Computed values

Calculations on Au with HLE17 yield an electronic density of states near the Fermi level (within about 0.4 eV) of 0.272 states/eV per atom. With PBEsol+DMFT, we obtain for the (100) surface of LaCoBN (P4/nmm) (12.9 Å film) a maximum PM-phase persistent d-shell moment of 0.230 Bohr magnetons, a maximum short-time (τ = 0) d-shell moment of 1.425 Bohr magnetons and an effective mass enhancement of 1.228. With r2SCAN+SOC, we obtain for the (11-20) face of rhombohedral LaYBi2 (R-3m) (9.1 Å thick) a surface energy γ of 0.95 J/m^2. With r2SCAN+SOC, we obtain for Sn5Ge5Si6 (Cm) an E_f of 0.14 eV per atom.